At the r2SCAN meta-GGA level, an arsenic atom occupying an oxygen lattice site (AsO) in corundum (aluminum(III) oxide) (q = -1) shows an average partial charge from Bader analysis of 2 aluminum atoms 2.1 Å away from the defect center of 2.43 e, an average partial charge from Bader analysis of 2 aluminum atoms 2.2 Å away from the defect center of 2.45 e, an average partial charge from Bader analysis of 6 oxygen atoms 2.8 Å away from the defect center of -1.68 e, an average partial charge from Bader analysis of 4 oxygen atoms 2.9 Å away from the defect center of -1.69 e and a Bader effective charge of an individual O atom at a distance of 3.0 Å from the defect center of -1.69 e.